Simulation summary

orthorhombic Ag$_2$Al$_6$AsP$_3$Te$_4$ (Fmm2) was studied in PBEsol, where its formation enthalpy equals -0.37 eV per atom.

Within PET-OMat-S (machine-learned potential), orthorhombic WCoPt (Imm2) is found to have a formation enthalpy of -0.16 eV per atom.

hexagonal MgLu$_2$B$_6$ (P6/mmm) was studied in TM, where its formation enthalpy equals -0.54 eV per atom.

RhCo4Al5 (P4/mmm) was studied in r2SCAN+rVV10 (remark: doubtful: it includes the strain energy of another functional's geometry), where its formation enthalpy equals -0.65 eV per atom.

Within PET-OMAD-S (machine-learned potential), tetragonal Si$_7$C$_5$Ge$_2$ (I$\bar{4}$m2) is found to have a formation enthalpy of 0.07 eV per atom.

Within HSE06, BaScTe3 (C2/m) (remark: doubtful: it includes the strain energy of another functional's geometry) is found to have a formation enthalpy of -1.44 eV per atom.

Within LDA, LaZnSi (I-4m2) (remark: doubtful: it includes the strain energy of another functional's geometry) is found to have a formation enthalpy of -0.62 eV per atom.

Within PBEsol, Heusler YAu$_2$In (Fm$\bar{3}$m) is found to have a formation enthalpy of -0.74 eV per atom.

Within PBEsol, rhombohedral NaLi$_2$Rh$_3$S$_6$ (R$\bar{3}$) is found to have a formation enthalpy of -0.85 eV per atom.

Within PBEsol, tetragonal BaPdZnSb$_2$ (P4/nmm) is found to have a formation enthalpy of -0.71 eV per atom.

Within LDA, monoclinic Ni$_6$CuAgSnPb$_{11}$ (Pm) (remark: doubtful: it includes the strain energy of another functional's geometry) is found to have a formation enthalpy of 0.19 eV per atom.

tetragonal Sc$_2$InAlC (P4/mmm) was studied in r2SCAN+rVV10, where its formation enthalpy equals -0.63 eV per atom.

Within WC, Mg2Au3Ag2Hg2 (Cm) (remark: doubtful: it includes the strain energy of another functional's geometry) is found to have a formation enthalpy of -0.41 eV per atom.

triclinic Co$_2$Ni$_5$Pt$_3$Cu$_6$ (P1) was studied in PBEsol, where its formation enthalpy equals 0.00 eV per atom.

Within r2SCAN, orthorhombic W$_5$Ta$_2$Mo$_2$ (Immm) is found to have a formation enthalpy of -0.11 eV per atom.

Within LDA, tetragonal MoCr$_4$ (I4/m) is found to have a formation enthalpy of 0.07 eV per atom.